crystal; symmetry; system; functional; result
tetragonal PdHf2Sb3; #115; -; PBEsol+DMFT; "largest paramagnetic-state d-shell local moment at long times 0.013 Bohr magnetons; maximum equal-time d-shell moment 0.761 Bohr magnetons; m*/m_band 1.007"
trigonal Ti2Si3C5; #156; -; PBEsol+DMFT; "largest paramagnetic-state d-shell local moment at long times 0.000 Bohr magnetons; maximum equal-time d-shell moment 1.463 Bohr magnetons"
tetragonal Ga5CoLa; #123; -; PBEsol+DMFT; "largest paramagnetic-state d-shell local moment at long times 0.112 Bohr magnetons; maximum equal-time d-shell moment 1.395 Bohr magnetons; m*/m_band 1.130"
orthorhombic InFe2B2; #65; -; PBEsol+DMFT; "largest paramagnetic-state d-shell local moment at long times 0.698 Bohr magnetons; maximum equal-time d-shell moment 1.819 Bohr magnetons; m*/m_band 2.071"
WC-type NbN; P-6m2; at 5 GPa; PBEsol+DMFT; "largest paramagnetic-state d-shell local moment at long times 0.000 Bohr magnetons; maximum equal-time d-shell moment 1.567 Bohr magnetons; m*/m_band 1.074"
monoclinic BiNi2In4Ag2Sb3; #5; -; PBEsol+DMFT; "largest paramagnetic-state d-shell local moment at long times 0.060 Bohr magnetons; maximum equal-time d-shell moment 0.961 Bohr magnetons; m*/m_band 1.117"
orthorhombic NiPtNb2; #65; -; PBEsol+DMFT; "largest paramagnetic-state d-shell local moment at long times 0.099 Bohr magnetons; maximum equal-time d-shell moment 1.731 Bohr magnetons; m*/m_band 1.203"
2H-VTe2; #194; lattice fixed to that of MoTe2; PBEsol+DMFT; "largest paramagnetic-state d-shell local moment at long times 0.762 Bohr magnetons; maximum equal-time d-shell moment 2.004 Bohr magnetons; m*/m_band 1.755"
trigonal PtNbHfS6; #156; lattice fixed to that of HfTiPtS6; PBEsol+DMFT; "largest paramagnetic-state d-shell local moment at long times 0.234 Bohr magnetons; maximum equal-time d-shell moment 1.685 Bohr magnetons; m*/m_band 1.163"
cubic RuNb3; #225; -; PBEsol+DMFT; "largest paramagnetic-state d-shell local moment at long times 0.118 Bohr magnetons; maximum equal-time d-shell moment 1.727 Bohr magnetons; m*/m_band 1.116"
orthorhombic Pd2CuV; #22; -; PBEsol+DMFT; "largest paramagnetic-state d-shell local moment at long times 1.613 Bohr magnetons; maximum equal-time d-shell moment 2.443 Bohr magnetons; m*/m_band 2.586"
cubic NiSe; #225; -; PBEsol+DMFT; "largest paramagnetic-state d-shell local moment at long times 0.181 Bohr magnetons; maximum equal-time d-shell moment 1.048 Bohr magnetons; m*/m_band 1.571"
hexagonal SnCoIn2; #194; -; PBEsol+DMFT; "largest paramagnetic-state d-shell local moment at long times 0.336 Bohr magnetons; maximum equal-time d-shell moment 1.433 Bohr magnetons; m*/m_band 1.417"
Cu2GeS4; I-42m; -; PBEsol+DMFT; "largest paramagnetic-state d-shell local moment at long times 0.015 Bohr magnetons; maximum equal-time d-shell moment 0.348 Bohr magnetons; m*/m_band 1.002"
orthorhombic PdCu2Co9; #71; -; PBEsol+DMFT; "largest paramagnetic-state d-shell local moment at long times 1.269 Bohr magnetons; maximum equal-time d-shell moment 1.752 Bohr magnetons; m*/m_band 3.507"
CsCl-type FeCo; -; biaxially strained by -1% in the (111) plane; PBEsol+DMFT; "largest paramagnetic-state d-shell local moment at long times 2.373 Bohr magnetons; maximum equal-time d-shell moment 2.654 Bohr magnetons"
rhombohedral Au2NiIr2; #166; -; PBEsol+DMFT; "largest paramagnetic-state d-shell local moment at long times 0.420 Bohr magnetons; maximum equal-time d-shell moment 1.023 Bohr magnetons; m*/m_band 1.624"
TaFeCoSi; F-43m; -; PBEsol+DMFT; "largest paramagnetic-state d-shell local moment at long times 0.714 Bohr magnetons; maximum equal-time d-shell moment 1.768 Bohr magnetons; m*/m_band 2.194"
CrB4; Immm; -; PBEsol+DMFT; "largest paramagnetic-state d-shell local moment at long times 0.000 Bohr magnetons; maximum equal-time d-shell moment 1.779 Bohr magnetons; m*/m_band 1.107"
Heusler AlRu2Ta; #225; -; PBEsol+DMFT; "largest paramagnetic-state d-shell local moment at long times 0.000 Bohr magnetons; maximum equal-time d-shell moment 1.434 Bohr magnetons"
tetragonal Mn8B3C; #89; -; PBEsol+DMFT; "largest paramagnetic-state d-shell local moment at long times 0.409 Bohr magnetons; maximum equal-time d-shell moment 1.985 Bohr magnetons; m*/m_band 1.504"
D03 Mn3Si; -; uniaxial strain ε = -1.2% along [001]; PBEsol+DMFT; "largest paramagnetic-state d-shell local moment at long times 2.188 Bohr magnetons; maximum equal-time d-shell moment 2.676 Bohr magnetons"
monoclinic TiZr2HfO8; #6; -; PBEsol+DMFT; "largest paramagnetic-state d-shell local moment at long times 0.018 Bohr magnetons; maximum equal-time d-shell moment 1.178 Bohr magnetons"
orthorhombic Ni5Ag; #47; lattice fixed to that of AgCu5; PBEsol+DMFT; "largest paramagnetic-state d-shell local moment at long times 0.451 Bohr magnetons; maximum equal-time d-shell moment 1.047 Bohr magnetons; m*/m_band 2.785"